Calculated properties

1. chalcopyrite-type LiPN2: r2SCAN lattice thermal conductivity along a at 300 K by the Boltzmann equation in r2SCAN 42.30 W/(m K), lattice thermal conductivity along b at 300 K by the Boltzmann equation in r2SCAN 42.30 W/(m K), lattice thermal conductivity along c at 300 K by the Boltzmann equation in r2SCAN 46.84 W/(m K), free path beyond which half of the heat is carried at 300 K by the Boltzmann equation in r2SCAN 66.0 nm, mean lattice thermal conductivity with one isotope of each element at 300 K by the Boltzmann equation in r2SCAN 45.86 W/(m K), share of the heat-carrying phonons' scattering that is by four-phonon collisions at 300 K by the Boltzmann equation in r2SCAN 3.9 %
2. NiTa2As (P21/m, #11): the Boltzmann equation for a metal (on r²SCAN's electron-phonon coupling, with PBEsol's spin-orbit correction) mean free path of electrons at 300 K in r2SCAN, with any correction for spin-orbit coupling 4.3 nm, phonon-limited resistivity at 300 K in r2SCAN, with any correction for spin-orbit coupling 44.28 μΩ cm, resistivity at 300 K of a square wire 8 nm wide in r2SCAN, with any correction for spin-orbit coupling 48.2 μΩ cm, Drude lifetime of the electrons at 300 K in r2SCAN, with any correction for spin-orbit coupling 10.3 fs, ratio of the highest to the lowest resistivity by direction 2.13, phonon-limited resistivity at 300 K along the best direction 32.83 μΩ cm